formula  symmetry  system  observed  functional  bulk modulus B_0 [GPa]
rock-salt SnTe  Fm-3m  at 6 GPa  SnTe (cubic, Fm-3m) at ambient pressure: bulk modulus 43.5 GPa (300 K)  PBE  67